Computed values

interstitial hydrogen close to the interface of a-HfO2 on 1L WSe2 (0.3 Å into the monolayer WSe2 from interface 1, bonded to 1 O at charge +1, bonded to 1 Hf at charge -1) was studied in TASK (remark: one site in one model; one charge is only metastable; its depth differs with its charge; the same calculation in HSE06 missed its lab check), where its transition level above valence band of monolayer WSe2 (+1/0) equals 2.72 eV and its transition level above valence band of monolayer WSe2 (0/-1) equals -0.36 eV.